With r2SCAN, we obtain for VW2MoSi8 (space group P2/m, No. 10) (-2% biaxial strain in the (010) plane) a calculated band gap of 0.00 eV.
Calculations on SnSi2Ge3 (space group P3m1) (+1% biaxial strain in the (0001) plane, other dimensions held) with r2SCAN (remark: doubtful: the gap is so narrow that the bands may be crossed or inverted) yield a calculated band gap of 0.03 eV.